| Compound | Symmetry | Functional | Result |
|---|---|---|---|
| Si2C | Fd-3m, cubic | PET-OMAD-S (machine-learned potential) | atomic volume 11.0 Å³ per atom |
| Sn9Pb3O16 | C222 | PBEsol | mass per unit volume 6.620 g/cc; avg. NN distance r_NN 2.136 angstrom; lattice parameter a 12.29 angstrom; unit cell dimension b 12.31 angstrom; c-axis lattice parameter 6.453 angstrom; avg. distance from Pb to its 3 NNs 2.177 angstrom |